r2SCAN+rVV10//rev-vdW-DF2 predicts that the reaction Ni(s) + Zn(C2H5)2(g) → NiZn(s) + 3/2 C(s) + 5/2 CH4(g) (remark: this method missed its lab check, putting depositions too far uphill) has a ΔE_elec of reaction of -2.99 eV, a free energy change of the reaction at 200 °C, 1 bar of each gas of -3.74 eV, a free energy change of the reaction at 300 °C, 1 bar of each gas of -3.87 eV and a free energy change of the reaction at 400 °C, 1 bar of each gas of -4.01 eV.

r²SCAN gives an O atom (bonded to 1 In and 3 Zn; 3.17 Å from the defect) at an O vacancy holding one H (charge -1; as H on metal; the missing O was bonded to 1 In, 1 Ga and 2 Zn; nearest metals In at 1.7 Å, Zn at 2.1 Å, Zn at 2.2 Å, Ga at 2.6 Å and Ga at 3.5 Å) in amorphous 1:1:2 indium-gallium-zinc oxide (remark: such values missed their lab check; a learned potential made the glass; metals trap two of the electrons, and in HSE06 such forms are almost never as stable as charge +1) a nuclear quadrupole coupling constant C_Q of ¹⁷O of 3.24 MHz and an EFG tensor asymmetry of 0.41.

optB88-vdW//rev-vdW-DF2 gives the reaction Mo(N(CH3)2)4* → Mo(CH3NCH2)(N(CH3)2)3* + H* on Mo(321) precovered with 5.4 Si per nm² (1.67 nm² cell) (remark: the same calculation in rev-vdW-DF2 missed its lab check on clean surfaces' barriers) an Ea from the adsorbed reactant of 0.65 eV and a transition-state energy referenced to the vapour-phase reactant of -0.77 eV.

HSE06 on r2SCAN geometries gives a Ga atom (bonded to 4 O; 3.62 Å from the defect) at an O vacancy (charge 0; the missing O was bonded to 2 Ga and 1 Zn; nearest metals Ga at 1.2 Å, Ga at 1.5 Å, Zn at 2.7 Å, Ga at 3.5 Å and Zn at 3.6 Å) in amorphous Ga-Zn mixed oxide with a molar Ga-to-Zn ratio of 2:1 (remark: such values missed their lab check; a learned potential made the glass; includes a lasting rearrangement of the glass) a C_Q (e²qQ/h) of ⁷¹Ga of -30.3 MHz.

r2SCAN with half a core hole predicts that an O atom (neighbours Ga at 1.79 Å (which has 4 O), Zn at 1.91 Å (4 O), Zn at 1.94 Å (4 O)) in amorphous 1:3:6 indium-gallium-zinc oxide (defect-free quenched configuration #6, spectral broadening 1 eV, measured ZnO peak used as the energy calibration standard) (remark: such values missed their lab check; a learned potential made the glass) has an O K-edge onset energy (σ = 0.25 Mb) of 532.06 eV, a centre of gravity of the oxygen K-edge X-ray absorption spectrum over 528–548 eV of 539.05 eV and a photon energy at the only peak of the oxygen K-edge X-ray absorption spectrum of 536.7 eV.

optB88-vdW//rev-vdW-DF2 predicts that the reaction CH3CH2OH* → CH3CHOH* + H* on Ru(0001) precovered with 1.3 dmpd per nm² (1.59 nm² cell, dmpd: 2,4-dimethylpentadienyl) (remark: the same calculation in rev-vdW-DF2 missed its lab check on clean surfaces' barriers) has an Ea from the adsorbed reactant of 0.78 eV and a reverse barrier referenced to the products adsorbed separately of 0.80 eV.

r2SCAN ΔSCF on r2SCAN+rVV10 geometries gives a Ta atom (bonded to 5 Cl, and to F of the surface) of intact adsorbed TaCl5 on 2×1-reconstructed Si(100) slab with both atoms of every dimer singly F-terminated (adsorbate coverage of 0.85 per nm²) (remark: its lab check passed, but had no case like this; its calibration, in a metal, may not carry over; less sure, as electrons probably drifted into a level that the hole pulls down; less sure for a transition metal in a compound) a BE(Ta 4f7/2) relative to E_vac of the surface prior to adsorption (single-line experimental calibration) of 32.71 eV.

PBEsol predicts that a Re_Si center in 4H-CSi (4H, Si(h) site, charge state +1, 2 unpaired electrons) (remark: from a small supercell, whose images affect the defect strongly) has a nearest-neighbor Re–C distance (4 C atoms) of 1.98 angstrom and a Re–C bond-stretching force constant (4 nearest C neighbours) of 15.6 eV/Å².

ωB97X-D3(BJ) gives the gas-phase ligand exchange Ru(MeCp)2 + Al(CH3)3 → Ru(MeCp)(CH3) + Al(MeCp)(CH3)2 a molar reaction entropy ΔrS at T = 298 K and p = 1 bar of 46.9 J/(mol K) and a reaction zero-point energy change ΔE_ZPE of -4.8 kJ/mol.

PBEsol predicts that the band of the C-C stretch of CH bonded to two C and Ru (mixed with the bend of CH bonded to two C and Ru; the higher in wavenumber of 2 such; 2 modes per cell) at the reacting site after the step RuCp2 → Ru(C5H5)* + C5H5* on bare Al(111) (1.1 nm² cell) (remark: such values missed their lab check in r2SCAN+rVV10; the product may have lower forms) has an intensity-weighted centroid of the harmonic frequencies of 1346 1/cm.

HSE06 gives Ga on Al's site next to interstitial O in alpha-Al2O3 in R-3c (charge +1, spin 1/2, about C1 symmetry, nucleus: O with 3 Al at 1.87 to 1.99 Å and 1 Ga at 1.90 Å, 2.36 Å from the atom with the most spin) an atomic p spin population ρp (PAW sphere) of 0.027 electrons.

HSE06 gives N_O point defect close to the interface of amorphous Al2O3 on amorphous InGaZnO4 (distance to interface 2 = 6.6 Å, in a-InGaZnO4, nearest neighbors 2 × Ga, 1 × In, 1 × Zn) (remark: one site in one model; a metastable level; includes a wider rearrangement of the stack; this method missed its lab check) an E(0/-1) − EV, with EV of amorphous InGaZnO4 of 1.01 eV, a trap level (0/-1) below EC of a-InGaZnO4 of 1.61 eV, an E(0/-1) − EV, with EV of amorphous Al2O3 of 0.95 eV and a trap level (0/-1) below EC of a-Al2O3 of 4.49 eV.

r2SCAN+rVV10 predicts that the etch step (*O)3Si(OH) + HF(g) + NH3(g) → (*O)2SiF(OH) + *OH + NH3(g) (HF breaking the Si-O back bond, with NH3 as the proton's relay) on amorphous SiO2 terminated by -OSi(CH₃)₃ at 2.1 nm⁻² and -OH at 2.1 nm⁻² (reacting Si initially has O nearest neighbors at 1.60, 1.61, 1.62 and 1.65 Å and loses its bond to the one at 1.61 Å, 1.45 nm² cell) (remark: a proton is already shared or passed in the adsorbed state; one patch of a glass that a learned potential made; one site of one small amorphous model) has a zero-point energy correction to the barrier relative to the adsorbed reactant of -0.02 eV and a change in zero-point energy on co-adsorption of the two molecules before they react of 0.20 eV.

r²SCAN gives a regular Si atom (as a self-trapping site) near the interface of Si4O5N2 on Si(001) (a-Si4O5N2 side, 1.8 Å from interface 1, site with 4 N nearest neighbors) (remark: one site in one model; shallow levels aren't counted) a Fermi-level-independent charge state within the band gap of Si of 0.00 e.

PBE0-D3(BJ)/SMD//B3LYP-D4 gives the aqueous cleavage of the Si-C bond of SiF3-CF3 (a cluster model of a low-k film, as made or after a plasma) by HF (3 further explicit waters, etchant at 1 mol/L, associative path) (remark: this method missed its lab check; the change with temperature is unreliable) a log10 of the reaction rate per bond in 1/s from the Eyring equation at 80 °C with 1 M etchant of -5.0.

HSE06 on r2SCAN geometries gives a Zn atom (with a share of the trapped electrons; neighbours O at 1.94, 1.99 and 2.17 Å; nearest metal Zn at 2.44 Å; 1.83 Å from the defect) at an O vacancy holding one H (charge -1; as H on metal; the missing O was bonded to 4 Zn; nearest metals Zn at 1.8 Å, Zn at 1.8 Å, Zn at 2.0 Å, Zn at 2.1 Å and Zn at 2.9 Å) in amorphous In-Zn mixed oxide with a molar In-to-Zn ratio of 1:2 (remark: such values missed their lab check; a learned potential made the glass; it may ionize in a larger cell; metals trap two of the electrons, and in HSE06 such forms are almost never as stable as charge +1) a nuclear quadrupole coupling constant C_Q of ⁶⁷Zn of -22.9 MHz and an EFG tensor asymmetry of 0.77.

PBEsol on r2SCAN geometries predicts that a Mg_Sc center in ScAl intermetallic in Pm-3m (Δμi ≤ 0 and vacancy E_f ≥ 0 as the only bounds on the rich limits, no limits from other compounds) (remark: not checked against measurements) has a heat of solution of bulk magnesium at the Sc-rich limit of 0.89 eV and a heat of solution of bulk magnesium at the Al-rich limit of -0.05 eV.

PBEsol on r2SCAN geometries gives the recoil ejection of Mo from the surface of monolayer MoS2 containing F_S substitutional defects at 1.4 nm⁻² (Mo pushed directly away from the surface along its normal, 5 Mo-S and 1 Mo-F bonds holding it, 1.58 Å beneath the uppermost atom, 1.40 nm² cell at 0 K) (remark: not checked against measurements) a neutral Mo removal energy at frozen geometry of 13.34 eV.

HSE06 on r2SCAN geometries predicts that an O atom (bonded to 2 In and 1 Ga; 2.80 Å from the defect) at an O vacancy holding two H (charge +2; as one H on metal and a hydroxyl; the missing O was bonded to 2 In and 2 Ga; nearest metals Ga at 1.8 Å, In at 2.4 Å, Ga at 2.4 Å, In at 2.4 Å and Ga at 3.4 Å) in amorphous In-Ga oxide (In:Ga = 3:1) (remark: such values missed their lab check; a learned potential made the glass) has a nuclear quadrupole coupling constant C_Q of ¹⁷O of 5.07 MHz.

r²SCAN gives an O atom (bonded to 1 Ga and 2 Zn; 3.51 Å from the defect) at an O vacancy (charge 0; the missing O was bonded to 2 Ga and 1 Zn; nearest metals Ga at 1.6 Å, Ga at 1.8 Å, Zn at 2.5 Å, Zn at 3.0 Å and Zn at 3.4 Å) in amorphous Ga-Zn oxide (Ga:Zn = 1:5) (remark: not checked against measurements; a learned potential made the glass; with the core hole its sign may differ) an initial-state O 1s binding energy relative to the average for oxygen in the defect-free film of 0.18 eV and a ΔEB(O 1s, initial state) with respect to the same site in the defect-free cell of 0.34 eV.

RPBE//rev-vdW-DF2 predicts that H2O adsorbed on Ir(111) already carrying 7.8 CO adsorbates per square nanometre (supercell area of 1.03 nm²) (remark: the same calculation in rev-vdW-DF2 missed its lab check on clean surfaces; it binds differently on the clean surface) has a change in adsorption energy relative to the clean surface (positive = weaker binding) of 0.45 eV.

r²SCAN gives a near-interface V_Al in a pseudomorphic Al0.5Ga0.5N/GaN(0001) heterostructure (1.6 Å into the Al0.5Ga0.5N from interface 1, the Ga face, (0001), of GaN against Al0.5Ga0.5N, at a site bonded to 4 N, Fermi level at the VBM of GaN, against fcc Al) (remark: one site in one model; a broken-symmetry spin state; not checked against measurements) a ΔHf (q = +1) of 9.28 eV.

PBEsol + harmonic transition-state theory on rescaled r2SCAN geometries and vibrations gives P_i migration in Ru2Al3 intermetallic in I4/mmm (along the fastest diffusion direction, in the (001) plane) (remark: not checked against measurements; most of the impurity would be trapped at vacancies, so a measured diffusivity would be lower) a log10 of the diffusion coefficient in m²/s at 100 °C of -23.2, a log10 of the diffusion coefficient in m²/s at 400 °C of -15.7, a log10 of the diffusion coefficient in m²/s at 800 °C of -12.2, a diffusion Ea (local Arrhenius slope, 400 °C) of 1.25 eV and a log10 of the diffusion pre-exponential factor D0 (m²/s) at 400 °C of -6.3.

r2SCAN+rVV10 gives H-passivated Si0.5Ge0.5(100)-2×1 (1 H/dimer atom) at an added O coverage of 6.5 atoms nm⁻² (1.23 nm² supercell) (remark: a rebuilt layer, which a real surface needn't reach; one random arrangement of the alloy) a mean Bader charge of surface Ge bonded to 1 added O, after modification of 0.52 e.